{"formula": "MgInBr2Cl", "sg": "P4/mmm", "case": "+3% uniaxial strain along [110]", "xc": "LDA (VWN)", "calculated minimum direct band gap [eV]": 2.640}
{"formula": "Na2CdSTe", "sg": "P3m1", "case": "+1.12% shear strain between [1-100] and [0001]", "xc": "GGA-PBEsol", "calculated minimum direct band gap [eV]": 1.319}
{"formula": "Mg2ZnO3", "sg": "P3m1", "case": "at 12 GPa", "xc": "HSE", "calculated minimum direct band gap [eV]": 4.375}
{"formula": "ScGaN2", "sg": "P4/nmm, tetragonal", "case": "at the lattice parameters of ScAlN2", "xc": "vdW-DF", "calculated minimum direct band gap [eV]": 0.449}
{"formula": "Na2LiInBr2Cl4", "sg": "P1, triclinic", "xc": "r2SCAN+D3(BJ)-ATM", "calculated minimum direct band gap [eV]": 3.958}
{"formula": "InGaAl2Sb4", "sg": "I-4, tetragonal", "xc": "GGA-PBEsol", "calculated minimum direct band gap [eV]": 0.574}
{"formula": "ZnIn2GeO6", "sg": "P-3m1, trigonal", "case": "at the lattice parameters of ZnGa2GeO6", "xc": "r2SCAN0", "calculated minimum direct band gap [eV]": 2.404}
{"formula": "ScOF", "sg": "F-43m", "xc": "GGA-PBEsol", "calculated minimum direct band gap [eV]": 4.988}